Computed values

orthorhombic InSn<sub>4</sub> (No. 71)
functional: r²SCAN
absorption cross section per unit volume of a small sphere in water from 400 to 700 nm: 4.5 μm²/μm³
absorption cross section per unit volume of a small sphere in water from 700 to 1350 nm: 1.5 μm²/μm³

ZrTi2Co3 (P4/mmm)
functional: r²SCAN
absorption cross section per unit volume of a small sphere in water from 400 to 700 nm: 8.9 μm²/μm³
absorption cross section per unit volume of a small sphere in water from 700 to 1350 nm: 6.3 μm²/μm³

La2Pt7 (R-3m)
functional: r²SCAN
absorption cross section per unit volume of a small sphere in water from 400 to 700 nm: 13 μm²/μm³
absorption cross section per unit volume of a small sphere in water from 700 to 1350 nm: 4.1 μm²/μm³

tetragonal NbIr<sub>5</sub>Al<sub>4</sub> (No. 123)
functional: r²SCAN
absorption cross section per unit volume of a small sphere in water from 400 to 700 nm: 13 μm²/μm³
absorption cross section per unit volume of a small sphere in water from 700 to 1350 nm: 7.1 μm²/μm³

tetragonal Ca<sub>2</sub>Pd<sub>3</sub>CuAs<sub>4</sub> (No. 115)
functional: r²SCAN
absorption cross section per unit volume of a small sphere in water from 400 to 700 nm: 28 μm²/μm³
absorption cross section per unit volume of a small sphere in water from 700 to 1350 nm: 5.4 μm²/μm³

hexagonal Sc<sub>3</sub>RhGa<sub>5</sub> (No. 189)
functional: r²SCAN
absorption cross section per unit volume of a small sphere in water from 400 to 700 nm: 12 μm²/μm³
absorption cross section per unit volume of a small sphere in water from 700 to 1350 nm: 5.6 μm²/μm³

cubic Fe<sub>2</sub>Pt (No. 227)
functional: r²SCAN
absorption cross section per unit volume of a small sphere in water from 400 to 700 nm: 11 μm²/μm³
absorption cross section per unit volume of a small sphere in water from 700 to 1350 nm: 5.4 μm²/μm³

Pd2InSn (Imma)
functional: r²SCAN
absorption cross section per unit volume of a small sphere in water from 400 to 700 nm: 15 μm²/μm³
absorption cross section per unit volume of a small sphere in water from 700 to 1350 nm: 5.3 μm²/μm³

orthorhombic Nb<sub>2</sub>Rh<sub>3</sub>Pd<sub>3</sub> (No. 47)
functional: r²SCAN
absorption cross section per unit volume of a small sphere in water from 400 to 700 nm: 6.6 μm²/μm³
absorption cross section per unit volume of a small sphere in water from 700 to 1350 nm: 2.2 μm²/μm³

hexagonal ScNi<sub>2</sub>Zn<sub>3</sub> (No. 191)
functional: r²SCAN
absorption cross section per unit volume of a small sphere in water from 400 to 700 nm: 16 μm²/μm³
absorption cross section per unit volume of a small sphere in water from 700 to 1350 nm: 6.4 μm²/μm³

rhombohedral CrIr<sub>2</sub>Pd (No. 166)
functional: r²SCAN
absorption cross section per unit volume of a small sphere in water from 400 to 700 nm: 9.3 μm²/μm³
absorption cross section per unit volume of a small sphere in water from 700 to 1350 nm: 2.6 μm²/μm³

Zr5Si2As2 (Cmce)
functional: r²SCAN
absorption cross section per unit volume of a small sphere in water from 400 to 700 nm: 15 μm²/μm³
absorption cross section per unit volume of a small sphere in water from 700 to 1350 nm: 5.8 μm²/μm³